Simulation summary

Ta6MnIn (Pm-3)
functional: r2SCAN
electrons per atom (filled shells, In 5p): 2.5
band centre from the Fermi level (filled shells, In 5p): -3.34 eV

CsF4TlZn (P21/m)
functional: r2SCAN
electrons per atom (filled shells, Cs 5p): 5.9
band centre from the valence band top (filled shells, Cs 5p): -5.90 eV
electrons per atom (filled shells, Tl 6s): 1.8
band centre from the valence band top (filled shells, Tl 6s): -2.29 eV
electrons per atom (filled shells, Tl 6p): 0.5
band centre from the valence band top (filled shells, Tl 6p): -3.01 eV

Cu3ZnGe (P-1)
functional: r2SCAN
electrons per atom (filled shells, Cu 3d): 9.8
band centre from the Fermi level (filled shells, Cu 3d): -3.43 eV
electrons per atom (filled shells, Zn 3d): 10
band centre from the Fermi level (filled shells, Zn 3d): -7.84 eV
electrons per atom (filled shells, Ge 4s): 1.6
band centre from the Fermi level (filled shells, Ge 4s): -8.91 eV

KNbOBr4 (C2)
functional: r2SCAN+rVV10
electrons per atom (filled shells, K 3p): 6.0
band centre from the valence band top (filled shells, K 3p): -11.90 eV
electrons per atom (filled shells, Nb 4d): 3.0
band centre from the valence band top (filled shells, Nb 4d): -3.08 eV
electrons per atom (filled shells, O 2p): 4.7
band centre from the valence band top (filled shells, O 2p): -3.31 eV

HfTiCu2Sn4 (P4mm)
functional: r2SCAN
electrons per atom (filled shells, Hf 5d): 3.3
band centre from the Fermi level (filled shells, Hf 5d): -2.36 eV
electrons per atom (filled shells, Ti 3d): 3.0
band centre from the Fermi level (filled shells, Ti 3d): -1.47 eV
electrons per atom (filled shells, Cu 3d): 9.7
band centre from the Fermi level (filled shells, Cu 3d): -3.38 eV

Ca2MgSn9 (P4/mmm)
functional: r2SCAN
electrons per atom (filled shells, Sn 5s): 1.7
band centre from the Fermi level (filled shells, Sn 5s): -6.83 eV
electrons per atom (filled shells, Sn 5p): 2.7
band centre from the Fermi level (filled shells, Sn 5p): -3.03 eV

LaRuSn3 (I4mm)
functional: r2SCAN
electrons per atom (filled shells, Sn 5s): 1.4
band centre from the Fermi level (filled shells, Sn 5s): -7.41 eV
electrons per atom (filled shells, Sn 5p): 2.5
band centre from the Fermi level (filled shells, Sn 5p): -2.89 eV

CrFeNi (I4mm)
functional: r2SCAN
electrons per atom (filled shells, Cr 3d): 5.2
band centre from the Fermi level (filled shells, Cr 3d): -2.29 eV
electrons per atom (filled shells, Fe 3d): 6.6
band centre from the Fermi level (filled shells, Fe 3d): -3.43 eV
electrons per atom (filled shells, Ni 3d): 8.8
band centre from the Fermi level (filled shells, Ni 3d): -2.11 eV

BaAuSbSe3 (P21/m)
functional: r2SCAN+rVV10
electrons per atom (filled shells, Ba 5p): 6.0
band centre from the valence band top (filled shells, Ba 5p): -13.30 eV
electrons per atom (filled shells, Au 5d): 9.7
band centre from the valence band top (filled shells, Au 5d): -3.68 eV
electrons per atom (filled shells, Sb 5s): 2.0
band centre from the valence band top (filled shells, Sb 5s): -8.58 eV

GaRh2Y5 (I4/mcm)
functional: r2SCAN
electrons per atom (filled shells, Ga 4p): 2.7
band centre from the Fermi level (filled shells, Ga 4p): -1.59 eV

F7LaPd (P21/c)
functional: r2SCAN
electrons per atom (filled shells, F 2p): 5.5
band centre from the valence band top (filled shells, F 2p): -2.37 eV

BaMgPdZn2 (Imm2)
functional: r2SCAN
electrons per atom (filled shells, Ba 5p): 6.0
band centre from the Fermi level (filled shells, Ba 5p): -13.65 eV
electrons per atom (filled shells, Pd 4d): 9.7
band centre from the Fermi level (filled shells, Pd 4d): -3.00 eV
electrons per atom (filled shells, Zn 3d): 10
band centre from the Fermi level (filled shells, Zn 3d): -7.36 eV